Crystal	System	Functional	Remark	Result
an O vacancy with added F near the interface of Al2O3 on GaN(0001)	1.1 Å into the amorphous Al2O3 from interface 1, the Ga face, (0001), of GaN against Al2O3	hybrid DFT (HSE06)	one site in one model; a metastable level; its depth differs with its charge; this method missed its lab check	transition level above valence band of GaN (0/-1) 3.20 eV
N vacancy near the SiO2/GaN interface, polar faces of GaN	5.9 Å into the GaN from its (000-1) nitrogen-face interface with SiO2 (interface 2)	hybrid DFT (HSE06)	one site in one model; a metastable level; an unsure charge correction; this method missed its lab check	transition level above valence band of GaN (+3/+2) 0.72 eV